{"formula": "ordered Hf0.5Ti1.5Al", "sg": "P-3m1, trigonal", "case": "Zr at the Ti position (14-fold site), with 5.56% zirconium", "xc": "r2SCAN+SOC", "density of states within about 0.4 eV of the Fermi level [states/eV per atom]": 0.917}